DFT results

the gas-phase reaction AlF3(NH2Me) → AlF3 + MeNH2 was studied in PBE0-D3(BJ), where its d_reactant(Al-N), leaving ligand equals 1.981 Å, its total Wiberg-Mayer bond order to the leaving ligand equals 0.40, its inverse compliance constant of the breaking bond equals 157 N/m, its Bader charge of the leaving ligand in the reactant equals 0.06 e and its De (frozen fragment geometries) equals 223 kJ mol⁻¹.